Calculated properties

Cu1 Ga2 Ni1 Pd4 (P4/mmm, No. 123) by r2SCAN meta-GGA (remark: elastically unstable) => elastic constant C11 282 GPa, elastic constant C12 76.0 GPa, elastic constant C13 155 GPa, elastic constant C33 250 GPa, elastic constant C44 82.3 GPa, elastic constant C66 -14.6 GPa
Al6 Cu1 Rh5 (Immm, No. 71) by r2SCAN meta-GGA => elastic constant C44 116 GPa, elastic constant C55 34.9 GPa, elastic constant C66 121 GPa
Au1 Ga2 La1 (Cmcm, No. 63) by r2SCAN meta-GGA => elastic constant C44 50.3 GPa, elastic constant C55 36.3 GPa, elastic constant C66 49.1 GPa
Mg1 N2 Ta1 (I41/amd, No. 141) by r2SCAN meta-GGA => elastic constant C11 604 GPa, elastic constant C12 147 GPa, elastic constant C13 108 GPa, elastic constant C33 464 GPa, elastic constant C44 162 GPa, elastic constant C66 213 GPa
Ca3 Ga2 (Immm, No. 71) by r2SCAN meta-GGA => elastic constant C11 78.2 GPa, elastic constant C12 5.7 GPa, elastic constant C13 35.5 GPa, elastic constant C22 117 GPa, elastic constant C23 9.9 GPa, elastic constant C33 39.3 GPa
Ca1 In2 Pd1 Pt1 (P4/nmm, No. 129) by r2SCAN meta-GGA => elastic constant C11 90.8 GPa, elastic constant C12 78.1 GPa, elastic constant C13 82.8 GPa, elastic constant C33 139 GPa, elastic constant C44 21.9 GPa, elastic constant C66 31.6 GPa
HfCo5 (F-43m) by r2SCAN meta-GGA => elastic constant C11 235 GPa, elastic constant C12 153 GPa, elastic constant C44 97.5 GPa
Ir2 Ti1 Zn1 (P4/mmm, No. 123) by r2SCAN meta-GGA (remark: elastically unstable) => elastic constant C11 261 GPa, elastic constant C12 299 GPa, elastic constant C13 168 GPa, elastic constant C33 375 GPa, elastic constant C44 120 GPa, elastic constant C66 143 GPa
Ba1 O9 V4 (P2/c, No. 13) by r2SCAN+U => elastic constant C46 -25.2 GPa
Al1 N2 Ti4 Zn1 (P-6m2, No. 187) by r2SCAN meta-GGA => elastic constant C11 327 GPa, elastic constant C12 73.9 GPa, elastic constant C13 92.4 GPa, elastic constant C33 283 GPa, elastic constant C44 118 GPa
Ni3 Pt4 Rh2 (C2/m, No. 12) by r2SCAN meta-GGA => elastic constant C11 340 GPa, elastic constant C12 200 GPa, elastic constant C13 179 GPa, elastic constant C22 312 GPa, elastic constant C23 194 GPa, elastic constant C33 332 GPa
C36H16N4O2 (P-1, No. 2) by r2SCAN+rVV10 => elastic constant C11 24.6 GPa, elastic constant C12 10.6 GPa, elastic constant C13 13.6 GPa, elastic constant C22 23.4 GPa, elastic constant C23 12.6 GPa, elastic constant C33 19.0 GPa
InAl2As3 (Cc) by r2SCAN+rVV10 => elastic constant C44 34.3 GPa, elastic constant C55 34.0 GPa, elastic constant C66 42.6 GPa, elastic constant C15 11.8 GPa, elastic constant C25 -11.8 GPa, elastic constant C35 0.1 GPa
Ge4 P4 Ru1 (P1, No. 1) by r2SCAN meta-GGA => elastic constant C11 196 GPa, elastic constant C12 60.2 GPa, elastic constant C13 79.9 GPa, elastic constant C22 237 GPa, elastic constant C23 46.2 GPa, elastic constant C33 211 GPa
Fe3 Nb1 Ta2 (P4/mmm, No. 123) by r2SCAN meta-GGA => elastic constant C11 310 GPa, elastic constant C12 144 GPa, elastic constant C13 142 GPa, elastic constant C33 311 GPa, elastic constant C44 70.3 GPa, elastic constant C66 70.5 GPa
C34H30N2NiO12 (P-1, No. 2) by r2SCAN+rVV10 => elastic constant C11 69.0 GPa, elastic constant C12 33.8 GPa, elastic constant C13 11.6 GPa, elastic constant C22 39.7 GPa, elastic constant C23 16.3 GPa, elastic constant C33 30.2 GPa